Calculated properties

At the B3LYP-D4/C-PCM level, the first transition state in the aqueous cleavage of the Si-O bond of Si(OH)3-OSn(OH)3 (a cluster model of a silicate of Sn) by H3PO4 (3 further explicit waters, etchant at 1 mol/L, associative path; at this point: Si-O forms) shows an interatomic distance r(Si-O) for the bond to the departing group of 1.617 angstrom, a magnitude of the imaginary vibrational frequency of 142 cm^-1, a Si···O distance for the bond being formed of 2.231 angstrom and an angle between the incoming and leaving groups at the reaction center of 85 degrees.
At the B3LYP-D4/C-PCM level, the SiF3-OSi(OSiH3)3 cluster model of SiO2 at the third transition state of silicon–oxygen bond scission by OH⁻ in water (3 further explicit waters, etchant at 1 mol/L, associative path; at this point: Si-O breaks and 3 H transfers) shows an interatomic distance r(Si-O) for the bond to the departing group of 1.848 angstrom and a magnitude of the imaginary vibrational frequency of 467 cm^-1.
At the B3LYP-D4/C-PCM level, the second intermediate in the aqueous cleavage of the Si-O bond of SiF3-OSiH3 (a cluster model of SiO2) by two HF (3 further explicit waters, etchant at 1 mol/L, its parts already together, associative path; at this point: adduct) shows an interatomic distance r(Si-O) for the bond to the departing group of 1.911 angstrom.
At the B3LYP-D4/C-PCM level, the fourth transition state in the aqueous cleavage of the Si-O bond of Si(CH(CH3)2)(OH)2-OSiH3 (a cluster model of a low-k film or a silane's monolayer) by HF with H3O⁺ (3 further explicit waters, etchant at 1 mol/L, its parts already together, associative path; at this point: Si-O breaks) shows an interatomic distance r(Si-O) for the bond to the departing group of 2.289 angstrom and a magnitude of the imaginary vibrational frequency of 114 cm^-1.
At the B3LYP-D4/C-PCM level, the second transition state in the aqueous cleavage of the Si-O bond of Si(CH2SiH3)(OH)2-OSiH3 (a cluster model of a low-k film or a silane's monolayer) by OH⁻ (3 further explicit waters, etchant at 1 mol/L, associative path; at this point: Si-O breaks) shows an interatomic distance r(Si-O) for the bond to the departing group of 2.287 angstrom and a magnitude of the imaginary vibrational frequency of 174 cm^-1.
At the B3LYP-D4/C-PCM level, the first transition state in the aqueous cleavage of the Si-O bond of Si(OH)3-OPO(OH)2 (a cluster model of phosphosilicate glass) by water (helped by H3PO4) (3 further explicit waters, etchant at 1 mol/L, associative path; at this point: Si-O forms) shows an interatomic distance r(Si-O) for the bond to the departing group of 1.678 angstrom, a magnitude of the imaginary vibrational frequency of 109 cm^-1, a Si···O distance for the bond being formed of 2.255 angstrom and an angle between the incoming and leaving groups at the reaction center of 80 degrees.
According to B3LYP-D4/C-PCM, the third transition state in the aqueous cleavage of the Si-O bond of Si(OH)F2-OSiH3 (a cluster model of SiO2) by HO2⁻ (keeping its O-O bond) (3 further explicit waters, etchant at 1 mol/L, associative path; at this point: 2 H transfers) has an interatomic distance r(Si-O) for the bond to the departing group of 1.840 angstrom and a magnitude of the imaginary vibrational frequency of 379 cm^-1.
According to B3LYP-D4/C-PCM, the first intermediate in the aqueous cleavage of the Si-O bond of Si-OH at a corner of the cage Si4O6, whose other corners bear H (a cluster model of SiO2) by HF2⁻ (3 further explicit waters, etchant at 1 mol/L, associative path; at this point: adduct) has an interatomic distance r(Si-O) for the bond to the departing group of 1.673 angstrom, a new Si–F bond length of 1.692 angstrom and an angle subtended at the central atom by the added group and the leaving group of 87 degrees.
At the B3LYP-D4/C-PCM level, the transition state in the aqueous cleavage of the Si-O bond of Si(CH3)3-OSi(OH)3 (a cluster model of a silylated oxide or low-k film) by NH3 (3 further explicit waters, etchant at 1 mol/L, direct path with no adduct; at this point: Si-N forms and Si-O breaks) shows an interatomic distance r(Si-O) for the bond to the departing group of 2.819 angstrom, a magnitude of the imaginary vibrational frequency of 60 cm^-1, a Si···N distance for the bond being formed of 1.919 angstrom and an angle between the incoming and leaving groups at the reaction center of 178 degrees.
According to B3LYP-D4/C-PCM, the fourth intermediate in the aqueous cleavage of the Si-O bond of Si(NH2)3-OSiH3 (a cluster model of silicon oxynitride) by water (helped by H3PO4) (3 further explicit waters, etchant at 1 mol/L, associative path; at this point: adduct) has an interatomic distance r(Si-O) for the bond to the departing group of 1.630 angstrom.
At the ωB97X-D3(BJ) level, the transition state of the gas-phase reaction Al(CH3CH(CH3)O)(CH3)2 + cyclo[CH2SiH2CH2SiH2] → Al(CH2SiH2CH2SiH2OCH(CH3)2)(CH3)2 (singlet path; second reactant: a molecular model of a carbosilane ring of two Si; surface modeled: a low-k organosilicate) (remark: another of the model's groups binds in the highest saddle, which may lie too low) shows an incipient Si–O bond distance of 1.89 angstrom and a Mayer bond order of the incipient Si···O bond of 0.55.
According to B3LYP-D4/C-PCM, the second intermediate in the aqueous cleavage of the Si-O bond of SiF3-OSO2OH (a cluster model of SiO2 in sulfuric acid) by water (helped by H3PO4) (3 further explicit waters, etchant at 1 mol/L, associative path; at this point: adduct) has an interatomic distance r(Si-O) for the bond to the departing group of 1.822 angstrom.